Simulation summary

Task: estimate the r²SCAN+rVV10 result for VSBr (#11) (remark: the magnetic order is undecided).
Answer: total magnetic moment per atom 0.7 μ_B/atom

Q: What does r2SCAN meta-GGA give for V4NiGa3 (#115)?
A: The total magnetic moment per atom is 0.0 μ_B/atom.

Q: What does r²SCAN+U give for Ti2AsF (#166)?
A: The total magnetic moment per atom is 0.0 μ_B/atom.

Q: What does r2SCAN meta-GGA give for Ba2SnMo2N4 (#1)?
A: The total magnetic moment per atom is 0.0 μ_B/atom.

Task: estimate the r²SCAN+U result for Li2RuWO6 (#1).
Answer: total magnetic moment per atom 0.0 μ_B/atom

Task: estimate the r2SCAN meta-GGA result for TaFe3Ru4 (#187).
Answer: total magnetic moment per atom 0.0 μ_B/atom

Q: What does r²SCAN+rVV10 give for Al(NO3)2F (#100)?
A: The total magnetic moment per atom is 0.0 μ_B/atom.

Q: What does r2SCAN meta-GGA give for MgAl2Se4 (#62)?
A: The total magnetic moment per atom is 0.0 μ_B/atom.

Task: estimate the r²SCAN+rVV10 result for Bi2AlO5 (#15).
Answer: total magnetic moment per atom 0.0 μ_B/atom

Q: What does r²SCAN+U give for MnSc2AlO6 (#187) (remark: the magnetic order is undecided)?
A: The total magnetic moment per atom is 0.0 μ_B/atom.

Task: estimate the r2SCAN meta-GGA result for AcNiO2 (P4/mmm).
Answer: total magnetic moment per atom 0.0 μ_B/atom

Task: estimate the r2SCAN meta-GGA result for Co3C2 (#194) (remark: the magnetic order is undecided).
Answer: total magnetic moment per atom 0.0 μ_B/atom

Q: What does r²SCAN+rVV10 give for indium sesquiselenide (In2Se3) (#160)?
A: The total magnetic moment per atom is 0.0 μ_B/atom.

Task: estimate the r2SCAN meta-GGA result for Ba2CuO2(BO3) (P21).
Answer: total magnetic moment per atom 0.0 μ_B/atom

Task: estimate the r2SCAN meta-GGA result for TiIn2Sn (#64).
Answer: total magnetic moment per atom 0.0 μ_B/atom

Q: What does r2SCAN meta-GGA give for In2B (#63)?
A: The total magnetic moment per atom is 0.0 μ_B/atom.

Q: What does r²SCAN+rVV10 give for MnNi2Bi (#11) (remark: the magnetic order is undecided)?
A: The total magnetic moment per atom is 1.2 μ_B/atom.

Q: What does r²SCAN+rVV10 give for NiGaTe2 (#166)?
A: The total magnetic moment per atom is 0.0 μ_B/atom.

Task: estimate the r2SCAN meta-GGA result for Zr3TaN4 (#221).
Answer: total magnetic moment per atom 0.0 μ_B/atom

Q: What does r²SCAN+rVV10 give for SiSe3 (#4)?
A: The total magnetic moment per atom is 0.0 μ_B/atom.

Task: estimate the r2SCAN meta-GGA result for KSrBe2(BO3)2F (#176).
Answer: total magnetic moment per atom 0.0 μ_B/atom

Q: What does r2SCAN meta-GGA give for Ir2Au3 (#10)?
A: The total magnetic moment per atom is 0.0 μ_B/atom.

Task: estimate the r²SCAN+U result for Hf2VO6 (#136) (remark: the magnetic order is undecided).
Answer: total magnetic moment per atom 0.1 μ_B/atom

Q: What does HSE06 hybrid DFT give for Bi3ScMo2O12 (#15)?
A: The total magnetic moment per atom is 0.0 μ_B/atom.